Calculated properties

Task: estimate the r²SCAN result for HfZrTa₂Se₈ (hafnium zirconium tantalum selenide) (No. 10).
Answer: density of electronic states g(E) within roughly 0.4 eV on either side of the Fermi level 0.383 states/eV per atom

Task: estimate the LDA result for intermetallic CoCu (No. 164).
Answer: density of electronic states g(E) within roughly 0.4 eV on either side of the Fermi level 0.650 states/eV per atom, degree of spin polarisation around E_F -50.19 % and largest local spin magnetic moment μ_spin 1.665 μB

Task: estimate the GGA-PBE result for intermetallic MnFe₆Co (No. 38).
Answer: density of electronic states g(E) within roughly 0.4 eV on either side of the Fermi level 0.988 states/eV per atom, degree of spin polarisation around E_F 34.65 % and largest local spin magnetic moment μ_spin 2.354 μB

Task: estimate the GGA-PBE result for W₂HfTiO₈ (tungsten hafnium titanium oxide) (No. 51) (2/2 SL).
Answer: density of electronic states g(E) within roughly 0.4 eV on either side of the Fermi level 0.544 states/eV per atom